DFT results

According to HSE06, PbTiAs2O8 [C2/m, no. 12] (+3% (010) biaxial strain) (remark: doubtful) has a hole mass (harmonic mean over directions) of 2.237 m_e.
At the r2SCAN+D3(BJ) level, C8H6Te2 [P21/c, no. 14] (at 0.5 gigapascals) shows a hole mass (harmonic mean over directions) of 1.098 m_e.
According to r²SCAN, YbIn2O4 [C2/m, no. 12] (applied [0001]–[1-100] shear of +4.5%) (remark: 4f levels left out) has a hole mass (harmonic mean over directions) of 1.692 m_e, an energy relative to the unstrained cell of 3.059 meV/atom and a shear stress of 1.482 GPa.
At the PBEsol level, Cs2HfF4I2 [I4/mmm, no. 139] (remark: doubtful) shows a hole mass (harmonic mean over directions) of 3.874 m_e and a Poisson's ratio (Hill average) of 0.368.
According to vdW-DF-cx, BaSrMgS2I2 [Cmmm] has a hole mass (harmonic mean over directions) of 0.818 m_e.
According to PBEsol, InGaSSe [Pmn21, no. 31] (-2% (001) biaxial strain) (remark: doubtful: it relaxed to a cell whose proportions differ from the given one's by over 8%) has a hole mass (harmonic mean over directions) of 0.312 m_e, an energy relative to the unstrained cell of 4.568 meV/atom and a mean in-plane stress, positive in tension of -1.500 GPa.
According to GLLB-SC, GeH3BCl5NSi [P21/m] (at 1 GPa) has a hole mass (harmonic mean over directions) of 2.830 m_e.
At the SCAN level, RbTaP2O8 [C2/m, no. 12] (uniaxially strained by +1.5% along [001]) (remark: doubtful) shows a hole mass (harmonic mean over directions) of 3.519 m_e.
At the SG4 level, alpha-PbO [P4/nmm] shows a hole mass (harmonic mean over directions) of 2.583 m_e.
At the r2SCAN+rVV10 level, COS (carbon oxysulfide) [R3m, no. 160] (+1% (10-10) biaxial strain) (remark: doubtful) shows a hole mass (harmonic mean over directions) of 3.410 m_e.
At the PBEsol level, K3RbCl8F4 [I4/mmm, no. 139] (remark: doubtful) shows a hole mass (harmonic mean over directions) of 2.142 m_e.
According to HSE06, beta-magnesium pyrovanadate (-3% (001) biaxial strain) (remark: doubtful) has a hole mass (harmonic mean over directions) of 3.879 m_e.
According to AM05, LiAgIn2Se4 [I-4, no. 82] (+1% (100) biaxial strain) has a hole mass (harmonic mean over directions) of 0.353 m_e.
According to LDA, an ultrathin sheet of PbFCl has a hole mass (harmonic mean over directions) of 0.847 m_e and a mean in-plane Young's modulus of the sheet of 56.22 N/m.
At the PBEsol+D3(BJ) level, Na4HgP2 [R-3m, no. 166] (uniaxially strained by +1.5% along [0001]) shows a hole mass (harmonic mean over directions) of 0.733 m_e.
According to BLYP, Cs2TiCl2Br4 [I4/mmm, no. 139] (remark: doubtful) has a hole mass (harmonic mean over directions) of 1.234 m_e.
According to PBEsol, HfZrTi2O8 [Cm, no. 8] has a hole mass (harmonic mean over directions) of 1.724 m_e.
According to PBEsol, GaAlP2 [P3m1] (+2% biaxial strain in the (0001) plane, other dimensions held) has a hole mass (harmonic mean over directions) of 0.386 m_e, an energy relative to the unstrained cell of 9.912 meV/atom and a mean in-plane stress, positive in tension of 3.883 GPa.
At the r2SCAN+D3(BJ) level, C14H4Se12 [P-1] shows a hole mass (harmonic mean over directions) of 1.330 m_e.
At the optB88-vdW level, V2OH2F2 [C2/c, no. 15] (applied [010]–[001] shear of +2.4%) (remark: doubtful) shows a hole mass (harmonic mean over directions) of 4.118 m_e.
At the r2SCAN+D3(BJ) level, C6H4F4Br2N2 [P-1, no. 2] (remark: doubtful) shows a hole mass (harmonic mean over directions) of 1.983 m_e.
According to LDA, C12H8N2Se4 [P-1, no. 2] has a hole mass (harmonic mean over directions) of 1.528 m_e.
At the PBEsol level, CdMg3Se2Te2 [R3m, no. 160] shows a hole mass (harmonic mean over directions) of 0.414 m_e.
At the r²SCAN level, HP2-SiS2 [P21/c] (remark: doubtful) shows a hole mass (harmonic mean over directions) of 1.837 m_e.
According to r²SCAN, Sr4SeTe3 [Cmmm, no. 65] (uniaxially strained by -2.4% along [100]) has a hole mass (harmonic mean over directions) of 0.404 m_e, an energy relative to the unstrained cell of 3.558 meV/atom and a uniaxial stress, positive in tension of -1.284 GPa.
At the r²SCAN level, Bi2Ge2O7 [Fd-3m, no. 227] (uniaxially strained by +1.2% along [001]) (remark: doubtful) shows a hole mass (harmonic mean over directions) of 2.582 m_e.
According to r²SCAN, HfSi3C4 [P-43m, no. 215] (Imm2 configuration, 50% heteroatomic pairs) has a hole mass (harmonic mean over directions) of 0.784 m_e, a median energy of the optical transitions of 5.809 eV and an energy relative to the Amm2 order of -1.046 meV/atom.
According to r2SCAN+D3(BJ), ZrMo2O8 [C2/m] (-1.6% uniaxial strain along [001]) has a hole mass (harmonic mean over directions) of 2.226 m_e, an energy relative to the unstrained cell of 0.446 meV/atom and a uniaxial stress, positive in tension of -0.297 GPa.
According to r²SCAN, Na2AlH5 [P4/mmm, no. 123] has a hole mass (harmonic mean over directions) of 0.927 m_e and a median energy of the optical transitions of 7.655 eV.
At the r2SCAN+D3(BJ) level, CI3F [Pnma, no. 62] (at 3 gigapascals) (remark: doubtful) shows a hole mass (harmonic mean over directions) of 0.873 m_e.
According to r²SCAN, Pb2Zn3SnS6 [P3m1, no. 156] (remark: doubtful: it relaxed to a cell whose proportions differ from the given one's by over 8%) has a hole mass (harmonic mean over directions) of 1.315 m_e.
According to r²SCAN, Ba4Ta2O9 [P63/m] (at 8 GPa) has a hole mass (harmonic mean over directions) of 2.269 m_e.